- antipolar orthorhombic (Pbca) ZrO2 with Ga on 6.25% of the cation sites and compensating vacancies on 1.56% of the O sites, clamped to the polar phase's (111) plane at +1% biaxial strain, in its own lowest orientation, one quasi-random Zr30Ga2O63 cell: r²SCAN+rVV10 (remark: not checked against measurements) shortest edge of the pseudocubic cell 5.045 Å, middle edge of the pseudocubic cell 5.102 Å, longest edge of the pseudocubic cell 5.262 Å